Task: estimate the r2SCAN result for a (010)-oriented orthorhombic FeCoB surface (space group No. 69) (terminated by a half layer of Fe over 2 B and, on the other side, terminated by a half layer of Fe over 2 Co).
Answer: surface energy averaged over both terminations 2.82 J m-2 and average tensile surface stress (τ11 + τ22)/2 3.1 N/m

Q: What does r2SCAN give for the (101) surface of YTi2Al4 (space group I4/mmm) (ending in 2 Al over Ti)?
A: The scalar surface stress ½ Tr f (positive if tensile) is 0.6 N/m.

Q: What does r2SCAN give for 2H-CuScO2 (space group P63/mmc)?
A: The formation enthalpy is -2.59 eV atom⁻¹.

Task: estimate the HSE06 result for interstitial H in La3CuGeS7 (space group P63).
Answer: transition level (+/-) above Ev 1.56 eV and transition level (+/-) below Ec 1.14 eV